I41/a ZrGeO4(001)/Fm-3m Rb2TeCl6(100) interface / r2SCAN+rVV10 / W_sep: 0.312 J/m2 / shortest interfacial contact distance: 2.82 Å / potential step due to the interface dipole: 1.60 eV
P-3m1 SnSe2(0001)/P63/mmc MoTe2(0001) interface / r2SCAN+rVV10 / W_sep: 0.266 J/m2 / shortest interfacial contact distance: 3.59 Å / potential step due to the interface dipole: 0.653 eV
F-43m BN(110)/I4/mmm BaO2(110) interface, coincidence cell 3 / r2SCAN+rVV10 / W_sep: 0.942 J/m2 / shortest interfacial contact distance: 1.53 Å / potential step due to the interface dipole: 3.29 eV
F-43m AlSb(110) on Fm-3m SrSe(100), fit 2 / r2SCAN+rVV10 / W_sep: 0.322 J/m2 / shortest interfacial contact distance: 2.53 Å / potential step due to the interface dipole: 1.22 eV